Calculated properties

1. amorphous InGaZnO4 generated with a cooling rate of 270 K/ps, O atom (bonded to 2 In and 2 Zn at 1.91 to 2.25 Å), quenched structure 1, no defects: HSE06 on r²SCAN geometries (remark: such values missed their lab check; a learned potential made the glass) ¹⁷O C_Q 1.88 MHz
2. clean (111) surface of silicon in its 2×2 adatom reconstruction, neutral In atom on Si's site, 1.54 nm² supercell: RPBE//r²SCAN+rVV10 (remark: r2SCAN+rVV10 missed its lab check; the reference has a trapped carrier, so it depends on that one's depth) segregation energy from the sixth atomic layer to an adatom's place (negative if favourable) -2.06 eV, segregation energy from the sixth atomic layer to the top atomic layer (a site that bears an adatom) (negative if favourable) -1.22 eV, segregation energy from the sixth atomic layer to the top atomic layer (a threefold site) (negative if favourable) -0.89 eV, segregation energy from the sixth atomic layer to the second atomic layer, negative if favourable -0.67 eV, ΔE_seg(L6→L3), negative for favourable segregation -0.49 eV
3. gas-phase dissociative electron attachment e⁻ + BMe3(NH3) → BMe2(NH3) + CH3⁻: r²SCAN-D4//ωB97X-D3(BJ) (remark: not checked against measurements) reaction threshold energy from thermochemistry at 0 K 3.88 eV
4. RhAl (rhodium aluminide) (Pm-3m, no. 221), free-standing 0.74 nm thick (100) film, atomic layers: 5, termination: Al on both faces: DFT-r2SCAN (remark: magnetic here, unlike the bulk, perhaps spuriously; functionals differ widely on its moments) N(EF) 0.586 states/(eV atom)
5. the aqueous conversion of [Ti(C7H5O2)(OH)3(H2O)2] (distorted octahedral, singlet, ligand bound by 1 carboxyl O) to [Ti(C7H5O2)(OH)3(H2O)] (octahedral, singlet, ligand bound by 2 carboxyl O), balanced by liquid water; ligand, in any protonation state: benzoate: r²SCAN-D4/SMD//B3LYP-D4 with no outer waters (remark: not checked against measurements) standard Gibbs energy difference (products − reactants) at 25 °C -4.7 kJ mol⁻¹
6. orthorhombic antipolar polymorph of ZrO2 with Pbca symmetry, +3% biaxial strain relative to the polar phase's (001) plane, lowest-energy orientation for this phase: HSE06 on r²SCAN+rVV10 geometries (remark: not checked against measurements) HOMO energy relative to the polar Pca2_1 film, anion-aligned -0.11 eV, ΔEC relative to the polar Pca21 film (aligned at the anions) -0.42 eV
7. loss of one H atom from adsorbed CH3C(O)O to the Mo(111) surface, leaving CH2C(O)O* and H*: harmonic transition-state theory on RPBE//rev-vdW-DF2 log10 k_fwd (s⁻¹) at 200 °C 2.4, log10 k_fwd (s⁻¹) at 300 °C 4.0, log10 k_fwd (s⁻¹) at 400 °C 5.2, 300 °C reverse rate constant per site at unit coverages, log10(k/s⁻¹) 2.6
8. Heusler Ni2SnZr: PBEsol + Boltzmann transport with electron-phonon scattering (remark: the same calculation in r2SCAN missed its lab check) electron-phonon resistivity ρe-ph at T = 295 K 56.5 uOhm cm, carrier mean free path of the electrons at 295 K, as the ρλ product over the electron-phonon resistivity 2.38 nm
9. removal of one chlorine atom from an isolated WOCl4(OH2) molecule to leave WOCl3(OH2): PBE0-D3(BJ)//ωB97X-D3(BJ) (remark: not checked against measurements) bond dissociation energy at 0 K 2.62 eV
10. alpha-silicon nitride, Se substitutional on N (Se_N), 6c Wyckoff site, 3 Si neighbors at an average of 1.73 Å, chemical potentials referenced to the elemental phases (Δμi = 0): rev-vdW-DF2 with HSE06 band edges (remark: not converged with the cell's size; not checked against measurements) E_form (EF at midgap) 5.71 eV, thermodynamically stable charge state at EF = E_VBM + Eg/2 1 e
11. amorphous In-Ga-Zn-O (In:Ga:Zn = 1:1:2), In atom (neighbours O at 2.05, 2.07, 2.17, 2.27 and 2.42 Å; nearest metal Zn at 3.10 Å; 3.54 Å from the defect) at an O vacancy (charge +2; the missing O was bonded to 1 In, 1 Ga and 2 Zn; nearest metals Zn at 1.8 Å, In at 2.3 Å, Zn at 2.5 Å, Zn at 3.0 Å and Ga at 3.1 Å): HSE06 on r²SCAN geometries (remark: such values missed their lab check, which had only other elements; a learned potential made the glass; includes a lasting rearrangement of the glass; the sign means little, as η is near 1) ¹¹⁵In nuclear quadrupole coupling constant (C_Q) -403 MHz, EFG asymmetry parameter η 0.92
12. amorphous Ga-Zn-O with Ga:Zn = 1:5, O atom (bonded to 4 Zn; 3.06 Å from the defect) at interstitial H (charge +1; as a hydroxyl; nearest metals Zn at 2.4 Å, Zn at 2.6 Å, Zn at 2.6 Å, Zn at 2.6 Å and Zn at 2.7 Å): DFT-r2SCAN (remark: such values missed their lab check; a learned potential made the glass) ¹⁷O C_Q -1.22 MHz, EFG asymmetry parameter η 0.53
13. Ag substituting for Pt in free-standing monolayer 1T-PtS2: DFT-HSE06 (remark: such sites, shapes and spins missed their lab check) shortest Ag–S bond length, charge state -1 2.38 Å, atomic charge of Ag by Bader partitioning, total charge -1 0.61 e, net spin polarization N_↑ − N_↓ in the -2 charge state 1 μ_B, shortest Ag–S bond length, charge state -2 2.49 Å, atomic charge of Ag by Bader partitioning, total charge -2 0.57 e
14. Ge (Fd-3m), ordered alloy with B on 1 of 16 Ge sites, neutral Ge15B cell of symmetry F-43m, in tension along [111], other stresses relaxed: DFT-r2SCAN dilatation at 14.4% applied strain in tension 10.9 %, dilatation at 15% applied strain in tension 11.3 %, dilatation at 15.6% applied strain in tension 11.9 %, dilatation at 16.2% applied strain in tension 12.7 %, dilatation at 17.5% applied strain in tension 13.7 %
15. reaction AlH3(thf)(g) + e⁻ → AlH2(thf)(g) + H⁻(g), thf: tetrahydrofuran: PBE0-D3(BJ)//ωB97X-D3(BJ) (remark: not checked against measurements) reaction threshold energy from thermochemistry at 0 K 2.90 eV
16. O vacancy with added H near the interface of amorphous HfO2 on monolayer WSe2, 2.0 Å from interface 1 on the amorphous HfO2 side: HISS (remark: one site in one model; not checked against measurements) dissociation energy for release of a free H atom, defect charge q = +1 in both initial and final states 3.78 eV
17. layered hexagonal (held flat) ZnO with Mg on 50% of the cation sites, clamped to the wurtzite phase's (0001) plane at -1% biaxial strain, one quasi-random Zn24Mg24O48 cell: HSE06 on r²SCAN+rVV10 geometries (remark: not checked against measurements) E_VBM − E_VBM(wurtzite film), aligned at the anions 0.14 eV, anion-aligned CBM shift from the wurtzite film 0.59 eV
18. the reaction SiCl3CH3* → CH3* + SiCl3* on W(110): harmonic transition-state theory on r²SCAN+rVV10//rev-vdW-DF2 (remark: the same calculation in rev-vdW-DF2 missed its lab check on barriers; the path may rise further; only an estimate, as no saddle converged; further bonds break past the saddle) log10 k_fwd (s⁻¹) at 200 °C 11.3, log10 k_fwd (s⁻¹) at 300 °C 11.5, log10 k_fwd (s⁻¹) at 400 °C 11.5, 300 °C reverse rate constant per site at unit coverages, log10(k/s⁻¹) -4.6, log10 of the probability of reaction per surface impingement from the gas at 300 °C 0.0
19. cyclo-C(CHCH)CHCHCHCH adsorbed on Ir(111): RPBE//rev-vdW-DF2 (remark: the same calculation in rev-vdW-DF2 missed its lab check) formation energy with CH4(g) and H2(g) as reference states 8.32 eV
20. amorphous In-Ga-Zn-O (In:Ga:Zn = 3:2:1), O atom (bonded to 1 In, 1 Ga and 1 Zn; to 2 Ga and 1 Zn without the defect; 1.47 Å from the defect) at interstitial H (charge -1; as a hydroxyl; nearest metals Ga at 2.3 Å, Zn at 2.5 Å, Ga at 2.6 Å, In at 2.8 Å and In at 2.8 Å): DFT-r2SCAN (remark: such values missed their lab check; a learned potential made the glass; metals trap two of the electrons, and in HSE06 such forms are almost never as stable as charge +1; includes a lasting rearrangement of the glass) ¹⁷O C_Q -4.28 MHz, EFG asymmetry parameter η 0.71
21. hydroxylated bixbyite In2O3 (111) slab, 3.4 bridging OH per nm², 2.3 OH per nm² replaced by F, reaction OH(surface) + 1/2 F2(g) → F(surface) + 1/2 O2(g) + 1/2 H2(g), 1.78 nm² supercell: RPBE//r²SCAN+rVV10 (remark: not checked against measurements) avg. reaction energy, zero to current coverage -0.77 eV
22. AlN(0001) covered by 3/4 ML NH2 + 1/4 ML NH3 at Al atop sites, band of the rock of NH2 bonded to Al (mixed with the wag of NH2 bonded to Al; rock of NH3 bonded to Al; the highest in wavenumber of 3 such; 5 modes per cell), 1.0 nm² surface cell: rev-vdW-DF2 (remark: the slab has an unscreened polarization field) intensity-weighted mean harmonic frequency 807 1/cm
23. tetragonal-phase (P4mm) BaTiO3(001) with SrO-terminated SrIrO3(001) top and bottom contacts shorted together, thickness 17 cation planes, terminated by TiO2, SrIrO3 in the cubic perovskite structure strained to match the ferroelectric, abrupt junctions, single-domain state: RPBE on r²SCAN+rVV10 geometries (remark: the same calculation in r2SCAN+rVV10 missed its lab check; a band edge may be pinned at the Fermi level; includes any change in the interface's bonding) n-type SBH difference between polarization states (away from minus toward the electrode) 0.59 eV
24. polar Pca2₁ HfO2 containing Sr on 3.12% of cation sites together with compensating O-site vacancies on 1.56% of O sites, in-plane cell vectors of the polar phase's (001) plane scaled by -1% biaxial strain, own orientation of lowest energy, one special quasi-random Hf31SrO63 cell: DFT-PBEsol (remark: not checked against measurements) calculated band gap Eg (counting any defect levels) 3.72 eV
25. gas-phase silylation Co(tmeda)Cl2 + SiH4 → Co(tmeda)(SiH3)Cl + HCl, tmeda: tetramethylethylenediamine: r²SCAN-D4//ωB97X-D3(BJ) (remark: not checked against measurements; the saddle lies below the separated products) transition-state enthalpy relative to the free reactants at 298 K for the quartet pathway 124.0 kJ mol⁻¹
26. alpha-quartz SiO2 (P3221), interstitial H next to interstitial O, net spin 1 μB at charge 0 and 0 μB at charge -1, in a metastable form at charge -1: DFT-HSE06 (remark: such barriers missed their lab check, and real ones can be far lower) Eb,n (classical, CC diagram, q = 0 before capture) 0.78 eV, Marcus barrier for conduction-band electron capture by the 0 charge state 0.99 eV, Eb (Marcus), hole capture, q = -1 0.11 eV
27. Sc(Me-amd)Cp adsorbed on Al/Sc-terminated Al3Sc(111), Me-amd: N,N'-dimethylacetamidinate: rev-vdW-DF2 minimum adsorbate–surface Sc–Al distance 2.83 Å, shortest Sc(adsorbate)–Sc(surface) bond length 3.50 Å, minimum adsorbate–surface N–Sc distance 2.35 Å, longest Sc–N bond in the adsorbed species 2.31 Å, longest C–N bond in the adsorbed species 1.48 Å, longest Sc–C bond in the adsorbed species 2.65 Å
28. clean (0001) surface of ruthenium, surface Ru atom (bonded to H and 9 Ru, and to Si of the adsorbate; 0.1 Å above the adsorbate-free surface's top heavy atom) beside reacted SiHMe3 (split into C3H9Si (on Ru) and H (on Ru)), areal coverage of 0.99 per square nanometer: r²SCAN ΔSCF on r²SCAN+rVV10 geometries (remark: its lab check passed, but had no case like this; other products may be lower) ruthenium 3d5/2 electron binding energy below the Fermi level after calibration against a single experimental peak 279.60 eV, XPS chemical shift of Ru 3d5/2 from the substrate component -0.40 eV, initial-state contribution to the substrate-referenced ruthenium 3d5/2 binding-energy shift -0.40 eV, final-state contribution to the Ru 3d5/2 core-level shift relative to the substrate peak 0.00 eV
29. Co (cobalt) (P63/mmc, no. 194), cleavage through a sheet of Fe on Co sites in the (0001) plane, iron sheet concentration 4.78/nm², equivalent to 1 in every 4 primitive planar cells, neutral supercell, split at an interlayer distance of 1.98 Å: DFT-PBEsol traction at a rigid opening displacement of 0.25 Å 27.9 GPa, traction at a rigid opening displacement of 0.45 Å 35.3 GPa, traction at a rigid opening displacement of 0.55 Å 36.0 GPa, traction at a rigid opening displacement of 0.65 Å 35.4 GPa, traction at a rigid opening displacement of 0.9 Å 30.5 GPa, traction at a rigid opening displacement of 1.4 Å 18.2 GPa
30. SFCl⁻ + F dissociation channel of electron attachment to an isolated SF2Cl molecule: CCSD(T)//ωB97X-D3(BJ) (remark: not checked against measurements) reaction threshold energy from thermochemistry at 0 K 0.23 eV
31. cyclo[CCCHCHCH] adsorbed on Si-terminated Mo3Si(110): rev-vdW-DF2 (remark: this method missed its lab check) formation energy with CH4(g) and H2(g) as reference states 5.85 eV
32. the gas-phase reaction AlH3(NMe3) → AlH(NMe3) + H2: transition-state theory on ωB97M-V//PBE0-D3(BJ) (remark: not checked against measurements) log10 of the first-order rate coefficient at the high-pressure limit, in s⁻¹, at 200 °C -16.6, log10 of the first-order rate coefficient at the high-pressure limit, in s⁻¹, at 300 °C -11.2, log10 of the first-order rate coefficient at the high-pressure limit, in s⁻¹, at 400 °C -7.5